Calculations on Al-site Ni at the coincidence interface of Al3Sc(111) on O-terminated α-quartz SiO2(0001) (Γ = 1/0.87 atoms/nm², 3:4 interface supercell, twisted by 30°, SiO2 lattice strained 1.7% and 1.7%) with r2SCAN (remark: not checked against measurements; an idealized interface, with no sites tried inside the SiO2; the partner has distorted; a lower structure may exist; the conductor would break within itself first; the fracture surfaces are metastable; the bare oxygen-rich face may have a lower form) yield a free-surface segregation energy from a substitutional site in bulk Al3Sc (negative if bound), solute on the Al3Sc fracture surface of -0.06 eV.